DFT results

r2SCAN gives rhombohedral Ti5Fe4Sb4 [R3m] a PDOS(EF) of titanium 3d orbitals per eV per atom of Ti of 0.34, a PDOS(EF) of iron 3d orbitals per eV per atom of Fe of 0.70, a PDOS(EF) of antimony 5s orbitals per eV per atom of Sb of 0.004 and a PDOS(EF) of antimony 5p orbitals per eV per atom of Sb of 0.049.
r2SCAN gives MgIn3Ga [P-1] a PDOS(EF) of indium 5s orbitals per eV per atom of In of 0.12, a PDOS(EF) of indium 5p orbitals per eV per atom of In of 0.29, a PDOS(EF) of gallium 4s orbitals per eV per atom of Ga of 0.075 and a PDOS(EF) of gallium 4p orbitals per eV per atom of Ga of 0.35.
r2SCAN gives La3Sn [Pm-3m] a PDOS(EF) of lanthanum 5d orbitals per eV per atom of La of 1.29, a PDOS(EF) of lanthanum 4f orbitals per eV per atom of La of 0.15, a PDOS(EF) of tin 5s orbitals per eV per atom of Sn of 0.011 and a PDOS(EF) of tin 5p orbitals per eV per atom of Sn of 0.33.
r2SCAN gives monoclinic Ca5Al2Sn5 [C2/m] a PDOS(EF) of calcium 3d orbitals per eV per atom of Ca of 0.13, a PDOS(EF) of aluminum 3p orbitals per eV per atom of Al of 0.10, a PDOS(EF) of tin 5s orbitals per eV per atom of Sn of 0.016 and a PDOS(EF) of tin 5p orbitals per eV per atom of Sn of 0.19.
r2SCAN predicts that tetragonal Nb6CrRh [I4/mmm] has a PDOS(EF) of niobium 4d orbitals per eV per atom of Nb of 0.55, a PDOS(EF) of chromium 3d orbitals per eV per atom of Cr of 0.95 and a PDOS(EF) of rhodium 4d orbitals per eV per atom of Rh of 0.51.
r2SCAN gives tetragonal Ta2VMo [P4/mmm] a PDOS(EF) of tantalum 5d orbitals per eV per atom of Ta of 0.76, a PDOS(EF) of vanadium 3d orbitals per eV per atom of V of 1.28 and a PDOS(EF) of molybdenum 4d orbitals per eV per atom of Mo of 0.56.
r2SCAN gives hexagonal SrCa2Ag6 [P6/mmm] a PDOS(EF) of strontium 4d orbitals per eV per atom of Sr of 0.45, a PDOS(EF) of calcium 3d orbitals per eV per atom of Ca of 0.34 and a PDOS(EF) of silver 4d orbitals per eV per atom of Ag of 0.025.
r2SCAN predicts that Ni2RuInB [P4/mmm] has a PDOS(EF) of nickel 3d orbitals per eV per atom of Ni of 0.27, a PDOS(EF) of ruthenium 4d orbitals per eV per atom of Ru of 0.36, a PDOS(EF) of indium 5s orbitals per eV per atom of In of 0.002, a PDOS(EF) of indium 5p orbitals per eV per atom of In of 0.049 and a PDOS(EF) of boron 2p orbitals per eV per atom of B of 0.041.